Computed values

beta-Si3N4 in P63/m, Al on Si's site next to Mg on Si's site, charge 0, spin 1/2, about C1 symmetry, nucleus: N with 3 Si at 1.72 to 1.74 Å, 2.75 Å from the atom with the most spin, mean of 2 alike; HSE06 hybrid DFT; isotropic part of the nitrogen-14 hyperfine tensor 2.35 MHz; ¹⁴N anisotropic hyperfine constant b (A∥ = a + 2b) 1.64 MHz; ¹⁴N quadrupole coupling constant e²qQ/h -2.21 MHz; EFG asymmetry parameter η 0.15; net spin within the atom's Voronoi cell 0.026 electrons; PAW-sphere s spin population of the atom 0.001 electrons
rutile SnO2 in P42/mnm, Au on Sn's site, in its lowest form at each charge; HSE06 hybrid DFT (remark: the spin is unsure; the supercell may bias an open shell's anisotropy; a doubtful electronic state; it may have changed its form; not checked against measurements); defect level E(0/-1) − E$_v$, (001) biaxial strain of +2% 2.505 eV
gas-phase ion-pair formation e⁻ + W(C2Me2)(CO)5 → W(CO)5⁻ + MeC≡CMe⁺ + e⁻, C2Me2: 2-butyne; B2GP-PLYP-D3(BJ)//ωB97X-D3(BJ) (remark: not checked against measurements); thermodynamic threshold energy at 0 K 8.64 eV
reaction CoCp(CO)2(g) + Si2H6(g) → CoSi2(s) + CpH(g) + 2 CO(g) + 5/2 H2(g); RPBE//rev-vdW-DF2 (remark: this method missed its lab check, putting depositions too far uphill); electronic energy change of the reaction, ΔE 0.11 eV; ΔG at 200 °C with each gas at 1 bar -2.01 eV; ΔG at 300 °C with each gas at 1 bar -2.42 eV; ΔG at 400 °C with each gas at 1 bar -2.83 eV